According to r²SCAN+U, brownmillerite-type Sr2MnAlO5 has an isochoric specific heat at 298 K of 0.518 J/(g K). At the r²SCAN+U level, ZnMnGeO4 in Pnma (T = 300 K) shows a lattice thermal conductivity within one 100 nm grain (a) of 1.5 W/(m K), a lattice thermal conductivity within one 100 nm grain (b) of 2.9 W/(m K) and a lattice thermal conductivity within one 100 nm grain (c) of 3.0 W/(m K). According to r²SCAN+U, NaVO2 in C2/m has a highest mode slope of 4.3 cm-1/GPa, a highest mode Gruneisen parameter of 0.94, a least Gruneisen parameter of modes from 50 cm-1 of 0.93 and a bulk modulus of 125 GPa. At the DFT-r2SCAN level, NaLa2RuO6 in P21/c (at 300 K) shows a lattice thermal conductivity of 3.0 W/(m K), an isotopically pure lattice thermal conductivity of 3.0 W/(m K), a lattice thermal conductivity in 100 nm grains of 2.1 W/(m K), a lattice thermal diffusivity of 1.2 mm²/s, an isochoric heat capacity of 2.52 MJ/(m³ K) and a heat capacity weighted anharmonic linewidth percent of frequency of 3.0. At the DFT-r2SCAN level, fluoride garnet Na3Li3In2F12 (T = 300 K) shows a frequency below which heat is carried in 100 nm grains (50%) of 44 cm-1 and a frequency below which heat is carried in 100 nm grains (90%) of 410 cm-1. At the DFT-r2SCAN level, NbPt in Pmma shows a mean on site force constant (Nb) of 173 N/m and a mean on site force constant (Pt) of 183 N/m. At the HSE06 + SOC level, holes in TiGeO4 in I-4m2 shows a Seebeck coefficient at 900 K (doping 1e+18 per cm³) of 850 μV/K, a Seebeck coefficient at 900 K (doping 1e+19 per cm³) of 652 μV/K, a Seebeck coefficient at 900 K (doping 1e+20 per cm³) of 455 μV/K and a Seebeck coefficient at 900 K (doping 1e+21 per cm³) of 269 μV/K. At the r²SCAN + SOC level, holes in Ho3AlC in Pm-3m (remark: The undoped crystal's own electrons and holes change the coefficient by 10 μV/K or more up to 10²⁰ per cm³ at 300 K, up to 10²¹ at 600 K and up to 10²¹ at 900 K, and the second set's often at heavier doping and lower temperature too. Those values, of which some even have their sign reversed, hang on the overlap, and on giving electrons and holes the same relaxation time. r2SCAN can close a real gap. In the DFT code and without spin-orbit coupling, HSE06 gives these bands no gap) shows a Seebeck coefficient at 900 K (doping 1e+18 per cm³) of -24 μV/K, a Seebeck coefficient at 900 K (doping 1e+19 per cm³) of -23 μV/K, a Seebeck coefficient at 900 K (doping 1e+20 per cm³) of -10 μV/K and a Seebeck coefficient at 900 K (doping 1e+21 per cm³) of 84 μV/K. According to DFT-r2SCAN, Ti2ZnC in P6_3/mmc has a rms displacement along one axis at 298 K (Ti) of 0.063 Å, a rms displacement along one axis at 298 K (Zn) of 0.136 Å and a rms displacement along one axis at 298 K (C) of 0.067 Å. According to DFT-r2SCAN, ScInS3 in Cmc21 has a refractive indices for light polarised (along a) of 2.563, a refractive indices for light polarised (along b) of 2.244 and a refractive indices for light polarised (along c) of 2.637. At the r²SCAN+rVV10 and r²SCAN level, Sr2ZnSbAs in Cmc21 shows an elastic constant (C44) of 17.0 GPa, an elastic constant (C55) of 35.8 GPa and an elastic constant (C66) of 35.1 GPa. According to PBEsol on HSE06 bands + SOC, valence-band holes in InAl3As4 in P-43m has a density of states mass of all valleys at 300 K of 1.0 m_e, an effective density of states at 300 K of 2.6 ×10¹⁹ per cm³, a modelled Seebeck coefficient at 1e18 per cm3 at 300 K of 440 μV/K, a modelled highest power factor at 300 K of 17 μW/(cm K²), an electronic permittivity of 8.80 and a static permittivity of 11.0.